Task: estimate the HSE06+D3(BJ) result for ordered Sn0.5Ge0.5N [Ima2].
Answer: computed smallest direct gap 2.053 eV

Q: What does r²SCAN+D3(BJ) give for a two-dimensional structure of In4TeSeS2 [Pm] (1L)?
A: The cleavage energy is 0.23 J/m2.

Q: What does PBEsol+D3(BJ) give for Cd3F2BrCl3 [Fmm2]?
A: The volume is 26.6 Å³/atom.

Q: What does PBE give for a neutral Ga monovacancy (VGa) (site 4 of 4) in ordered In0.2Ga0.8N [R3m] (30 atoms per supercell)?
A: The mean outward shift of the defect site's first shell of neighbours is 0.262 Å and the largest shift of a host atom is 0.275 Å.

Task: estimate the PBE+D3 result for the (010) Ag2S surface [Cmcm] (13.9 Å thin film).
Answer: ionization energy 5.91 eV

Task: estimate the PBEsol result for the (001) rutile MnF2 surface (5.0 Å thin film) (remark: not the ground state; doubtful: differences from other cells or methods may come from unequal k-meshes, smearings or other settings).
Answer: largest spin moment on one atom 3.964 μB

Q: What does RPBE give for TaNb2CN2 [P3m1]?
A: The density of states within about 0.4 eV of the Fermi level is 0.393 states/eV per atom.

Task: estimate the PBE result for the (001) FeCo2 surface [I4/mmm] (21.3 Å thin film) (remark: doubtful: it includes the strain energy of another functional's geometry).
Answer: surface energy 2.59 J/m2

Q: What does PBEsol give for the (100) TiNbO4 surface [I-4m2] (5.9 Å thin film)?
A: The mean distance to the nearest neighbour is 1.900 Å, the distance between the film's outermost nuclei is 4.542 Å and the shortest distance between two atoms is 1.797 Å.

Task: estimate the HSE06@PBE result for the (100) surface of Ga5P2As3 [Imm2] (3.9 Å film).
Answer: electron affinity 3.44 eV

Task: estimate the r²SCAN result for the (110) surface of LiRhAl2 [Fm-3m] (8.5 Å film).
Answer: work function 3.84 eV

Q: What does SevenNet-l3i5+D3(BJ) (machine-learned potential) give for a two-dimensional structure of MnBi2Se2Te2 [R-3m] (2 layers thick)?
A: The cleavage energy is 0.42 J/m2.

Task: estimate the HSE06@PBE result for the (11-20) surface of Y2OTe2 [P-6m2] (8.0 Å film).
Answer: ionization energy 4.69 eV

Task: estimate the r²SCAN result for the (110) zinc-blende AlP surface (7.7 Å thin film).
Answer: electron affinity 4.36 eV

Task: estimate the PBE result for the (11-20) TaSiC2 surface [P3m1] (8.0 Å thin film).
Answer: mean distance to the nearest neighbour 1.919 Å, distance between the film's outermost nuclei 6.697 Å and shortest distance between two atoms 1.816 Å

Task: estimate the PBEsol result for a neutral N monovacancy (VN) (site 2 of 4) in ordered Ga0.75Al0.25N [P3m1] (32-atom supercell at +3% (0001) epitaxial strain) (remark: doubtful).
Answer: net spin moment of the cell 0.184 μB and largest spin moment on one atom 0.009 μB

Q: What does PBEsol give for a two-dimensional structure of Sn3PbS2Se2?
A: The energy of mixing from Sn2SSe and Pb2SSe as such sheets is 6.387 meV/atom.

Q: What does PBE give for the (11-20) CoCuSi4 surface [R-3m] (3.9 Å thin film)?
A: The density of states within about 0.2 eV of the Fermi level is 0.386 states/eV per atom.

Q: What does r²SCAN give for Al4PAs2Sb [P3m1]?
A: The volume is 23.8 Å³/atom.

Q: What does r²SCAN give for a neutral Ga-on-Se antisite (GaSe) in a sheet of GaSe (36 atoms per supercell)?
A: The height between the outermost atoms is 4.835 Å, the mean outward shift of the defect site's first shell of neighbours is 0.152 Å and the largest shift of a host atom is 0.181 Å.

Task: estimate the MACE-MPA-0 (machine-learned potential) result for Pb2LaNbS5O [Pmm2].
Answer: highest zone-centre vibration of the computed cell 363.8 cm⁻¹

Q: What does r²SCAN give for the (11-20) ordered W0.5Mo0.5N surface [P3m1] (5.6 Å thin film)?
A: The density of states within about 0.2 eV of the Fermi level is 0.471 states/eV per atom.

Q: What does PBEsol give for Cd substituting for Al (site 1 of 2) in InGaAl2P4 [R3m] (1 in 8)?
A: The lattice constant a is 3.936 Å, the lattice constant c is 38.93 Å, the mean distance from the doped site to its 4 nearest neighbours is 2.490 Å and the change in volume per atom is 1.019 %.

Task: estimate the PBEsol result for the (010) In3P2Sb surface [Imm2] (13.1 Å thin film).
Answer: electron affinity 4.28 eV

Task: estimate the RPBE+D3(BJ) result for a sheet of tetradymite-type Sb2SeTe2 [R-3m] (2 layers).
Answer: electron affinity 4.25 eV

Q: What does PET-OMat-S (machine-learned potential) give for a neutral Ge monovacancy (VGe) (next to 4 Ge) in SnGe4C [P3m1] (24-atom supercell, elemental reference states)?
A: The formation energy is -0.10 eV.

Q: What does PBE give for a thin (100)-oriented layer of Ni2Ag3 (~8 Å thick, outermost Ag replaced by Au) (remark: doubtful)?
A: The density of states within about 0.2 eV of the Fermi level is 0.925 states/eV per atom and the spin polarisation near the Fermi level is -42.16 %.

Task: estimate the PBE result for a neutral Ga monovacancy (VGa) in BaCuGaP2 [I-4m2] (25-atom supercell, elemental reference states) (remark: doubtful: it includes the strain energy of another functional's geometry).
Answer: formation energy 1.29 eV

Q: What does PBE give for Al3As2Sb [I-4m2]?
A: The lattice constant a is 4.175 Å, the lattice constant c is 17.66 Å, the density is 3.802 g/cm³, the mean distance to the nearest neighbour is 2.533 Å and the shortest distance between two atoms is 2.509 Å.

Task: estimate the LDA result for a sheet of W2MoS4Se2 (remark: doubtful).
Answer: ionization energy 6.07 eV

Task: estimate the PBE result for a neutral O monovacancy (VO) (3-fold site) in Cu2CdSnO4 [P312] (24 atoms per supercell) (remark: doubtful: the average over energy may be far from the value at the Fermi level itself, and can even change the other way).
Answer: density of states within about 0.4 eV of the Fermi level 0.176 states/eV per atom

Q: What does PBEsol give for the (001) surface of HfZrN2 [I41/amd] (9.0 Å film)?
A: The density of states within about 0.2 eV of the Fermi level is 0.402 states/eV per atom.